Q: What does harmonic transition-state theory on RPBE//rev-vdW-DF2 give for the reaction Ti(CH3CH(CH3)O)3(NH)* → Ti(CH3CH(CH3)O)3N* + H* on N/Ti-terminated TiN(100)?
A: The log10 of the rate constant of the forward reaction in s⁻¹ at 200 °C is -1.7, the log10 of the rate constant of the forward reaction in s⁻¹ at 300 °C is 0.8, the log10 of the rate constant of the forward reaction in s⁻¹ at 400 °C is 2.6 and the log10 of the reverse rate constant in s⁻¹ at 300 °C, per site at unit coverages is 6.9.

Q: What does harmonic transition-state theory on rev-vdW-DF2 give for dissociation of adsorbed AlH3(N(CH3)3) into adsorbed AlH2(N(CH3)3) and an adsorbed H atom on the (0001) surface of Ru (remark: this method missed its lab check on barriers; it probably has a faster way to split)?
A: The log10 of the rate constant of the forward reaction in s⁻¹ at 200 °C is 13.0, the log10 of the rate constant of the forward reaction in s⁻¹ at 300 °C is 13.1, the log10 of the rate constant of the forward reaction in s⁻¹ at 400 °C is 13.1, the log10 of the reverse rate constant in s⁻¹ at 300 °C, per site at unit coverages is 12.7 and the log10 γ at 300 °C, γ = reaction probability per gas-surface collision is 0.0.

Q: What does harmonic transition-state theory on r²SCAN+rVV10//rev-vdW-DF2 give for the surface reaction CH3CH(CH)NC(CH3)N(ads) + O(ads) → CH3CH(C)NC(CH3)N(ads) + OH(ads) on Co(0001) (remark: the same calculation in rev-vdW-DF2 missed its lab check on barriers)?
A: The base-10 logarithm of the per-site forward rate constant in s⁻¹ at 200 °C and unit coverages is 0.3, the base-10 logarithm of the per-site forward rate constant in s⁻¹ at 300 °C and unit coverages is 2.6, the base-10 logarithm of the per-site forward rate constant in s⁻¹ at 400 °C and unit coverages is 4.2 and the log10 of the reverse rate constant in s⁻¹ at 300 °C, per site at unit coverages is 6.8.

Task: estimate the harmonic transition-state theory on RPBE//rev-vdW-DF2 result for the reaction HMe-amd* → Me-amd* + H* on Cu(111) (HMe-amd: N,N'-dimethylacetamidine, Me-amd: N,N'-dimethylacetamidinate).
Answer: log10 of the rate constant of the forward reaction in s⁻¹ at 200 °C 2.9, log10 of the rate constant of the forward reaction in s⁻¹ at 300 °C 4.6, log10 of the rate constant of the forward reaction in s⁻¹ at 400 °C 5.8, log10 of the reverse rate constant in s⁻¹ at 300 °C, per site at unit coverages 6.2 and log10 γ at 300 °C, γ = reaction probability per gas-surface collision -14.2

Task: estimate the harmonic transition-state theory on RPBE//rev-vdW-DF2 result for the reaction Al(CH3CH(CH2)CH3)3Br* → Al(CH3CH(CH2)CH3)2Br* + CH3CH(CH2)CH3* on Al-terminated Al3Ta(110) (remark: only an estimate, as no saddle converged).
Answer: log10 of the rate constant of the forward reaction in s⁻¹ at 200 °C 6.6, log10 of the rate constant of the forward reaction in s⁻¹ at 300 °C 7.7, log10 of the rate constant of the forward reaction in s⁻¹ at 400 °C 8.4 and log10 of the reverse rate constant in s⁻¹ at 300 °C, per site at unit coverages 5.8

Q: What does harmonic transition-state theory on optB88-vdW//rev-vdW-DF2 give for *SiF2I2 → *SiF2I + *I on NbSi2(10-12) (Si-terminated) (remark: the same calculation in rev-vdW-DF2 missed its lab check on barriers; the saddle is mainly another motion than the bond's breaking)?
A: The log10 of the rate constant of the forward reaction in s⁻¹ at 200 °C is 10.9, the log10 of the rate constant of the forward reaction in s⁻¹ at 300 °C is 11.2, the log10 of the rate constant of the forward reaction in s⁻¹ at 400 °C is 11.4, the log10 of the reverse rate constant in s⁻¹ at 300 °C, per site at unit coverages is -2.3 and the log10 γ at 300 °C, γ = reaction probability per gas-surface collision is -1.0.

Q: What does harmonic transition-state theory on RPBE//rev-vdW-DF2 give for the reaction C2H4* → 2 CH2* on Si/Ti-terminated C54-TiSi2(131) (axes a < b < c)?
A: The log10 of the rate constant of the forward reaction in s⁻¹ at 200 °C is -1.8, the log10 of the rate constant of the forward reaction in s⁻¹ at 300 °C is 0.9, the log10 of the rate constant of the forward reaction in s⁻¹ at 400 °C is 2.8, the log10 of the reverse rate constant in s⁻¹ at 300 °C, per site at unit coverages is -1.5 and the log10 γ at 300 °C, γ = reaction probability per gas-surface collision is -11.2.

Task: estimate the harmonic transition-state theory on RPBE//rev-vdW-DF2 result for *CH3C(CH2)NH2 → *CH3C(CH2)NH + *H on NiSi2(111) (Si-terminated).
Answer: log10 of the rate constant of the forward reaction in s⁻¹ at 200 °C 7.5, log10 of the rate constant of the forward reaction in s⁻¹ at 300 °C 8.4, log10 of the rate constant of the forward reaction in s⁻¹ at 400 °C 9.0, log10 of the reverse rate constant in s⁻¹ at 300 °C, per site at unit coverages 5.9 and log10 γ at 300 °C, γ = reaction probability per gas-surface collision -6.2